First-principles data

compound; symmetry; theory; enthalpy of formation [eV per atom]
CaMg3Ta2N6; P1; PBEsol; -1.16